Calculated properties

r2SCAN predicts that an O atom (bonded to 4 Zn; 3.04 Å from the defect) at interstitial H (charge -1; as H on metal; nearest metals Zn at 1.6 Å, Zn at 1.7 Å, Zn at 2.4 Å, Zn at 2.4 Å and Zn at 3.0 Å) in gallium zinc oxide (amorphous, 1 Ga per 5 Zn) (remark: not checked against measurements; a learned potential made the glass; usually not the lowest form at this charge; without the cell's charged background, about 0.2 eV higher per unit of positive charge; with the core hole its sign may differ) has an O 1s binding energy shift without final-state effects, relative to the O average in the defect-free film of 0.13 eV and a change in the atom's initial-state O 1s binding energy on introducing the defect of -0.05 eV.
r2SCAN predicts that an O atom (bonded to 1 Ga and 2 Zn; 3.05 Å from the defect) at interstitial H (charge +1; as a hydroxyl; nearest metals Ga at 2.3 Å, Ga at 2.5 Å, Zn at 2.6 Å, Ga at 2.6 Å and Zn at 3.1 Å) in gallium zinc oxide (amorphous, 5 Ga per 1 Zn) (remark: not checked against measurements; a learned potential made the glass; without the cell's charged background, about 0.2 eV higher per unit of positive charge; with the core hole its sign may differ) has an O 1s binding energy shift without final-state effects, relative to the O average in the defect-free film of -0.25 eV and a change in the atom's initial-state O 1s binding energy on introducing the defect of 0.31 eV.
r2SCAN gives an O atom (bonded to 1 In and 2 Ga; 2.84 Å from the defect) at an O vacancy holding one H (charge -1; as H on metal; the missing O was bonded to 3 In and 1 Ga; nearest metals Ga at 1.7 Å, In at 2.0 Å, In at 2.4 Å, In at 2.7 Å and In at 2.9 Å) in indium gallium oxide (amorphous, 1 In per 1 Ga) (remark: not checked against measurements; a learned potential made the glass; the structure isn't a minimum in HSE06; it may ionize in a larger cell; metals trap two of the electrons, and in HSE06 such forms are almost never as stable as charge +1; without the cell's charged background, about 0.2 eV higher per unit of positive charge; with the core hole its sign may differ) an O 1s binding energy shift without final-state effects, relative to the O average in the defect-free film of -0.03 eV and a change in the atom's initial-state O 1s binding energy on introducing the defect of -0.03 eV.
r2SCAN predicts that an O atom (bonded to 1 In, 1 Ga and 2 Zn; 3.23 Å from the defect) at interstitial H (charge -1; as a hydroxyl; nearest metals Zn at 2.4 Å, Ga at 2.5 Å, Ga at 2.5 Å, Ga at 2.6 Å and Zn at 3.3 Å) in a-In–Ga–Zn–O with cation ratio In:Ga:Zn = 2:1:3 (remark: not checked against measurements; a learned potential made the glass; metals trap two of the electrons, and in HSE06 such forms are almost never as stable as charge +1; includes a lasting rearrangement of the glass; without the cell's charged background, about 0.2 eV higher per unit of positive charge; with the core hole its sign may differ) has an O 1s binding energy shift without final-state effects, relative to the O average in the defect-free film of 0.07 eV and a change in the atom's initial-state O 1s binding energy on introducing the defect of -0.04 eV.
r2SCAN predicts that an O atom (bonded to 1 In, 1 Ga and 2 Zn; 2.72 Å from the defect) at an O vacancy holding one H (charge -1; as H on metal; the missing O was bonded to 1 In, 1 Ga and 1 Zn; nearest metals Ga at 1.5 Å, Zn at 1.9 Å, In at 2.0 Å, Zn at 3.4 Å and Zn at 3.7 Å) in a-In–Ga–Zn–O with cation ratio In:Ga:Zn = 2:1:2 (remark: not checked against measurements; a learned potential made the glass; it may ionize in a larger cell; metals trap two of the electrons, and in HSE06 such forms are almost never as stable as charge +1; without the cell's charged background, about 0.2 eV higher per unit of positive charge; with the core hole its sign may differ) has an O 1s binding energy shift without final-state effects, relative to the O average in the defect-free film of 0.23 eV and a change in the atom's initial-state O 1s binding energy on introducing the defect of -0.11 eV.
r2SCAN predicts that an O atom (bonded to 2 Ga and 1 Zn; 3.59 Å from the defect) at interstitial H (charge -1; as a hydroxyl; nearest metals In at 2.5 Å, In at 2.6 Å, Ga at 2.6 Å, In at 2.6 Å and In at 2.8 Å) in a-In–Ga–Zn–O with cation ratio In:Ga:Zn = 3:2:1 (remark: not checked against measurements; a learned potential made the glass; it may ionize in a larger cell; metals trap two of the electrons, and in HSE06 such forms are almost never as stable as charge +1; without the cell's charged background, about 0.2 eV higher per unit of positive charge; with the core hole its sign may differ) has an O 1s binding energy shift without final-state effects, relative to the O average in the defect-free film of 0.27 eV and a change in the atom's initial-state O 1s binding energy on introducing the defect of -0.03 eV.
r2SCAN predicts that an O atom (bonded to 3 In and 1 Ga; 3.45 Å from the defect) at an O vacancy holding one H (charge -1; as H on metal; the missing O was bonded to 1 In, 2 Ga and 1 Zn; nearest metals Zn at 1.9 Å, Ga at 1.9 Å, In at 2.5 Å, Ga at 2.9 Å and Ga at 3.1 Å) in glassy InGaZnO4 (remark: not checked against measurements; a learned potential made the glass; it may ionize in a larger cell; metals trap two of the electrons, and in HSE06 such forms are almost never as stable as charge +1; includes a lasting rearrangement of the glass; without the cell's charged background, about 0.2 eV higher per unit of positive charge; with the core hole its sign may differ) has an O 1s binding energy shift without final-state effects, relative to the O average in the defect-free film of -0.52 eV and a change in the atom's initial-state O 1s binding energy on introducing the defect of -0.35 eV.
r2SCAN gives an O atom (bonded to 2 In and 2 Zn; 2.32 Å from the defect) at interstitial H (charge -1; as a hydroxyl; nearest metals Zn at 2.3 Å, Zn at 2.3 Å, Zn at 2.6 Å, In at 2.6 Å and In at 2.6 Å) in indium zinc oxide (amorphous, 1 In per 5 Zn) (remark: not checked against measurements; a learned potential made the glass; metals trap two of the electrons, and in HSE06 such forms are almost never as stable as charge +1; without the cell's charged background, about 0.2 eV higher per unit of positive charge; with the core hole its sign may differ) an O 1s binding energy shift without final-state effects, relative to the O average in the defect-free film of -0.20 eV and a change in the atom's initial-state O 1s binding energy on introducing the defect of -0.01 eV.
r2SCAN gives an O atom (bonded to 2 Ga and 1 Zn; 2.97 Å from the defect) at an O vacancy holding one H (charge +1; as H on metal; the missing O was bonded to 2 Ga and 1 Zn; nearest metals Ga at 1.7 Å, Ga at 1.7 Å, Zn at 2.6 Å, Ga at 3.5 Å and Zn at 3.5 Å) in a-In–Ga–Zn–O with cation ratio In:Ga:Zn = 2:3:1 (remark: not checked against measurements; a learned potential made the glass; includes a lasting rearrangement of the glass; without the cell's charged background, about 0.2 eV higher per unit of positive charge; with the core hole its sign may differ) an O 1s binding energy shift without final-state effects, relative to the O average in the defect-free film of 0.44 eV and a change in the atom's initial-state O 1s binding energy on introducing the defect of -0.14 eV.
r2SCAN gives an O atom (bonded to 3 Ga; 3.03 Å from the defect) at interstitial H (charge +1; as a hydroxyl; nearest metals Ga at 2.3 Å, Zn at 2.5 Å, Zn at 2.5 Å, Ga at 2.9 Å and Ga at 3.1 Å) in gallium zinc oxide (amorphous, 2 Ga per 1 Zn) (remark: not checked against measurements; a learned potential made the glass; without the cell's charged background, about 0.2 eV higher per unit of positive charge; with the core hole its sign may differ) an O 1s binding energy shift without final-state effects, relative to the O average in the defect-free film of 0.60 eV and a change in the atom's initial-state O 1s binding energy on introducing the defect of 0.30 eV.
r2SCAN gives an O atom (bonded to 1 In and 3 Zn; 3.73 Å from the defect) at an O vacancy (charge 0; the missing O was bonded to 2 In and 1 Zn; nearest metals In at 1.6 Å, Zn at 1.6 Å, In at 2.1 Å, Zn at 2.9 Å and Zn at 3.2 Å) in indium zinc oxide (amorphous, 1 In per 2 Zn) (remark: not checked against measurements; a learned potential made the glass; with the core hole its sign may differ) an O 1s binding energy shift without final-state effects, relative to the O average in the defect-free film of -0.08 eV and a change in the atom's initial-state O 1s binding energy on introducing the defect of 0.05 eV.
r2SCAN gives an O atom (bonded to 3 Ga; 3.12 Å from the defect) at interstitial H (charge +1; as a hydroxyl; nearest metals Ga at 2.3 Å, Ga at 2.3 Å, Ga at 2.5 Å, Ga at 2.5 Å and Ga at 3.1 Å) in glassy Ga2O3 (remark: not checked against measurements; a learned potential made the glass; without the cell's charged background, about 0.2 eV higher per unit of positive charge; with the core hole its sign may differ) an O 1s binding energy shift without final-state effects, relative to the O average in the defect-free film of -0.47 eV and a change in the atom's initial-state O 1s binding energy on introducing the defect of 0.13 eV.
r2SCAN predicts that an O atom (bonded to 4 In; 3.15 Å from the defect) at interstitial H (charge -1; as a hydroxyl; nearest metals In at 2.4 Å, In at 2.6 Å, In at 2.6 Å, In at 2.9 Å and In at 2.9 Å) in glassy In2O3 (remark: not checked against measurements; a learned potential made the glass; it may ionize in a larger cell; metals trap two of the electrons, and in HSE06 such forms are almost never as stable as charge +1; includes a lasting rearrangement of the glass; without the cell's charged background, about 0.2 eV higher per unit of positive charge; with the core hole its sign may differ) has an O 1s binding energy shift without final-state effects, relative to the O average in the defect-free film of 0.72 eV and a change in the atom's initial-state O 1s binding energy on introducing the defect of -0.08 eV.
r2SCAN predicts that an O atom (bonded to 3 Ga; 3.48 Å from the defect) (the higher in shift of 2 such) at an O vacancy (charge +2; the missing O was bonded to 3 Ga; nearest metals Ga at 2.2 Å, Ga at 2.6 Å, Ga at 2.9 Å, Ga at 3.1 Å and Ga at 3.1 Å) in indium gallium oxide (amorphous, 1 In per 5 Ga) (remark: not checked against measurements; a learned potential made the glass; without the cell's charged background, about 0.2 eV higher per unit of positive charge; with the core hole its sign may differ) has an O 1s binding energy shift without final-state effects, relative to the O average in the defect-free film of 0.64 eV and a change in the atom's initial-state O 1s binding energy on introducing the defect of 0.01 eV.
r2SCAN gives an O atom (neighbours In at 2.11 Å (which has 5 O), In at 2.16 Å (5 O), In at 2.19 Å (6 O), In at 2.31 Å (6 O); 2.42 Å from the defect) at an O vacancy (charge 0; the missing O was bonded to 4 In; nearest metals In at 2.0 Å, In at 2.0 Å, In at 2.5 Å, In at 2.6 Å and In at 3.3 Å) in indium zinc oxide (amorphous, 2 In per 1 Zn) (remark: not checked against measurements; a learned potential made the glass; it may ionize in a larger cell; includes a lasting rearrangement of the glass; with the core hole its sign may differ) an O 1s binding energy shift without final-state effects, relative to the O average in the defect-free film of 0.27 eV and a change in the atom's initial-state O 1s binding energy on introducing the defect of 0.75 eV.
r2SCAN gives an O atom (bonded to 3 In and 1 Zn; 3.43 Å from the defect) at an O vacancy holding one H (charge -1; as H on metal; the missing O was bonded to 4 In; nearest metals In at 1.7 Å, In at 1.9 Å, In at 2.6 Å, In at 2.6 Å and In at 4.0 Å) in a-In–Ga–Zn–O with cation ratio In:Ga:Zn = 10:1:1 (remark: not checked against measurements; a learned potential made the glass; it may ionize in a larger cell; metals trap two of the electrons, and in HSE06 such forms are almost never as stable as charge +1; without the cell's charged background, about 0.2 eV higher per unit of positive charge; with the core hole its sign may differ) an O 1s binding energy shift without final-state effects, relative to the O average in the defect-free film of 0.26 eV and a change in the atom's initial-state O 1s binding energy on introducing the defect of -0.09 eV.
r2SCAN predicts that an O atom (bonded to 2 Ga and 2 Zn; 3.35 Å from the defect) at an O vacancy holding one H (charge +1; as H on metal; the missing O was bonded to 2 Ga and 1 Zn; nearest metals Ga at 1.6 Å, Ga at 2.0 Å, Zn at 2.5 Å, Zn at 3.1 Å and Zn at 3.3 Å) in amorphous Ga-Zn oxide (Ga:Zn = 1:1) (remark: not checked against measurements; a learned potential made the glass; without the cell's charged background, about 0.2 eV higher per unit of positive charge; with the core hole its sign may differ) has an O 1s binding energy shift without final-state effects, relative to the O average in the defect-free film of -0.29 eV and a change in the atom's initial-state O 1s binding energy on introducing the defect of -0.09 eV.
r2SCAN predicts that an O atom (bonded to 2 In and 2 Zn; to 1 In and 2 Zn without the defect; 3.96 Å from the defect) at an O vacancy holding one H (charge +1; as H on metal; the missing O was bonded to 4 In; nearest metals In at 2.0 Å, In at 2.3 Å, In at 2.5 Å, In at 2.9 Å and Zn at 3.4 Å) in indium zinc oxide (amorphous, 5 In per 1 Zn) (remark: not checked against measurements; a learned potential made the glass; without the cell's charged background, about 0.2 eV higher per unit of positive charge; with the core hole its sign may differ) has an O 1s binding energy shift without final-state effects, relative to the O average in the defect-free film of -0.15 eV and a change in the atom's initial-state O 1s binding energy on introducing the defect of 0.35 eV.
r2SCAN gives an O atom (bonded to 3 In; 2.94 Å from the defect) at an O vacancy (charge 0; the missing O was bonded to 2 In and 1 Ga; nearest metals In at 1.6 Å, Ga at 1.7 Å, In at 2.6 Å, In at 3.3 Å and In at 3.6 Å) in indium gallium oxide (amorphous, 2 In per 1 Ga) (remark: not checked against measurements; a learned potential made the glass; with the core hole its sign may differ) an O 1s binding energy shift without final-state effects, relative to the O average in the defect-free film of 0.10 eV and a change in the atom's initial-state O 1s binding energy on introducing the defect of 0.19 eV.
r2SCAN predicts that an O atom (bonded to 2 Ga and 1 Zn; 3.37 Å from the defect) at interstitial H (charge -1; as H on metal; nearest metals Ga at 1.5 Å, Zn at 2.3 Å, Ga at 3.1 Å, Ga at 3.2 Å and Ga at 3.2 Å) in a-In–Ga–Zn–O with cation ratio In:Ga:Zn = 1:2:1 (remark: not checked against measurements; a learned potential made the glass; usually not the lowest form at this charge; without the cell's charged background, about 0.2 eV higher per unit of positive charge; with the core hole its sign may differ) has an O 1s binding energy shift without final-state effects, relative to the O average in the defect-free film of 0.17 eV and a change in the atom's initial-state O 1s binding energy on introducing the defect of 0.29 eV.
r2SCAN predicts that an O atom (bonded to 4 In; 3.14 Å from the defect) at an O vacancy holding two H (charge +2; as one H on metal and a hydroxyl; the missing O was bonded to 4 In; nearest metals In at 2.2 Å, In at 2.2 Å, In at 2.2 Å, In at 2.7 Å and In at 3.8 Å) in indium gallium oxide (amorphous, 3 In per 1 Ga) (remark: not checked against measurements; a learned potential made the glass; without the cell's charged background, about 0.2 eV higher per unit of positive charge; with the core hole its sign may differ) has an O 1s binding energy shift without final-state effects, relative to the O average in the defect-free film of 0.70 eV and a change in the atom's initial-state O 1s binding energy on introducing the defect of 0.26 eV.
r2SCAN gives an O atom (bonded to 1 Ga and 3 Zn; 3.84 Å from the defect) at an O vacancy with one H 4.2 Å away (charge -1; as H on metal; the missing O was bonded to 1 Ga and 3 Zn; the metals nearest to the vacant site are Zn at 1.4 Å, Zn at 1.4 Å, Zn at 1.6 Å, Zn at 3.4 Å and Zn at 3.4 Å) in amorphous In-Ga-Zn oxide (In:Ga:Zn = 1:3:6) (remark: not checked against measurements; a learned potential made the glass; metals trap two of the electrons, and in HSE06 such forms are almost never as stable as charge +1; without the cell's charged background, about 0.2 eV higher per unit of positive charge; with the core hole its sign may differ) an O 1s binding energy shift without final-state effects, relative to the O average in the defect-free film of 0.17 eV and a change in the atom's initial-state O 1s binding energy on introducing the defect of 0.04 eV.
r2SCAN gives an O atom (bonded to 3 Zn; 3.14 Å from the defect) at an O vacancy holding two H (charge 0; as two H on metals; the missing O was bonded to 1 Ga and 3 Zn; nearest metals Zn at 2.0 Å, Ga at 2.2 Å, Zn at 2.3 Å, Zn at 2.3 Å and Ga at 3.3 Å) in gallium zinc oxide (amorphous, 1 Ga per 2 Zn) (remark: not checked against measurements; a learned potential made the glass; with the core hole its sign may differ) an O 1s binding energy shift without final-state effects, relative to the O average in the defect-free film of -0.53 eV and a change in the atom's initial-state O 1s binding energy on introducing the defect of 0.21 eV.
r2SCAN predicts that an O atom (bonded to 3 Ga; 3.18 Å from the defect) at interstitial H (charge +1; as a hydroxyl; nearest metals Ga at 2.4 Å, Ga at 2.4 Å, Ga at 2.8 Å, Zn at 2.9 Å and Ga at 3.0 Å) in a-In–Ga–Zn–O with cation ratio In:Ga:Zn = 1:4:1 (remark: not checked against measurements; a learned potential made the glass; without the cell's charged background, about 0.2 eV higher per unit of positive charge; with the core hole its sign may differ) has an O 1s binding energy shift without final-state effects, relative to the O average in the defect-free film of 0.56 eV and a change in the atom's initial-state O 1s binding energy on introducing the defect of -0.12 eV.